Q: What does HSE06 give for Zn_Ga–Mn_Ga in α-gallium nitride (charge 0, spin 3/2, about Cs symmetry, nucleus: Ga with 4 N at 1.91 to 2.00 Å, 3.2 Å from the atom with the most spin, mean of 2 alike) (remark: the isotropic part lacks core polarization)?
A: The gallium-69 hyperfine parameter along the principal axis of weakest coupling is 23.5 MHz, the intermediate-magnitude principal value of the ⁶⁹Ga hyperfine tensor is 23.9 MHz and the ⁶⁹Ga A-tensor eigenvalue of largest magnitude is 28.2 MHz.

Q: What does HSE06 give for Si_As–Ga_As in ZB gallium arsenide (charge +1, spin 1, about Cs symmetry, nucleus: Ga with 3 As at 2.42 to 2.45 Å and 1 Ga at 2.55 Å, 2.55 Å from the atom with the most spin, mean of 2 alike) (remark: the ground state is unsure; the isotropic part lacks core polarization)?
A: The gallium-69 hyperfine parameter along the principal axis of weakest coupling is 11.9 MHz, the intermediate-magnitude principal value of the ⁶⁹Ga hyperfine tensor is 12.0 MHz and the ⁶⁹Ga A-tensor eigenvalue of largest magnitude is 99.4 MHz.